DFT results

At the r²SCAN level, BaCaSnBiO6 (space group F-43m) (on the lattice of BaSrSnBiO6) shows a mean nearest-neighbour distance of 2.254 Å and an avg. NN distance at the Ca site (12 neighbors) of 2.994 Å.
According to rMGGAC, SnSeS (space group P-4m2) has a calculated lowest direct bandgap of 1.211 eV.